DFT results

Formula & Space group & Case & Method & Dimensionless figure of merit at 600 K, optimised over electron concentration, with the phonon thermal conductivity scaled from 300 K \\
\hline
rhombohedral BiTeI & R-3m, #166 & temperature: 300 & derived from AMSET without the carriers' screening of phonons (r2SCAN's bands fitted to HSE06's, with spin-orbit coupling), and from the phonons' Boltzmann equation (r2SCAN+rVV10) & 0.25 \\
Ag3Cu5O4 & C2/m & temperature: 300 & derived from AMSET without the carriers' screening of phonons (r2SCAN's bands fitted to HSE06's, with spin-orbit coupling), and from the phonons' Boltzmann equation (r2SCAN+U) & 0.49 \\
tetragonal ordered Mg$_{0.5}$Hg$_{0.5}$SnP$_2$ & I-4, #82 & - & derived from AMSET without the carriers' screening of phonons (r2SCAN's bands fitted to HSE06's, with spin-orbit coupling), and from the phonons' Boltzmann equation (r2SCAN+rVV10) & 0.21 \\
Rb2Na2Sn2Sb2BrCl & P-3m1 & - & derived from AMSET without the carriers' screening of phonons (r2SCAN's bands fitted to HSE06's, with spin-orbit coupling), and from the phonons' Boltzmann equation (r2SCAN+rVV10) & 1.33 \\